With harmonic transition-state theory on rev-vdW-DF2, we obtain for the surface reaction N$_2$H$_4$* → NH$_2$NH* + H* over Ru(10$\bar{1}$5) at a chd coverage of 1.2 per nm² (1.69 nm² cell, chd: 1,3-cyclohexadiene) (remark: this method missed its lab check on clean surfaces' barriers) a log10 of the forward rate constant in s⁻¹ at 200 °C of 8.2, a log10 of the forward rate constant in s⁻¹ at 300 °C of 9.1, a log10 of the forward rate constant in s⁻¹ at 400 °C of 9.7 and a base-10 logarithm of the per-site reverse rate constant in s⁻¹ at 300 °C and unit coverages of 1.5.